4H-carborundum (P63mc), iron-for-silicon substitution, 4H polytype, hexagonal (h) Si site, neutral, 1e20 defects/cm³
functional: PBEsol (partly with r²SCAN force constants) + T-matrix and Boltzmann transport
remark: the same calculation in r2SCAN missed its lab check; from a small supercell, whose images affect the defect strongly
in-plane (⊥ c) lattice thermal conductivity at 300 K: 245 W m-1 K-1
κ_ph(300 K) along c: 220 W m-1 K-1